DFT results

W2Mo (P-3m1)
functional: SCAN
electronic density of states near the Fermi level (within about 0.2 eV): 0.447 states/eV per atom
mean carrier speed at the Fermi energy: 8.538 10⁵ m/s

Pt2PAsSe6 (Cm)
functional: PBE
electronic density of states near the Fermi level (within about 0.2 eV): 0.571 states/eV per atom